Mo3S2Se4, neutral Mo vacancy (next to 1 S and 5 Se) in a sheet, 27-atom cell; DFT (LDA) (remark: doubtful); electron affinity χ 4.90 eV
Li2Ba2ZrS5 (#12), (010) slab, 6.0 Å thin film; rVV10; electron affinity χ 4.07 eV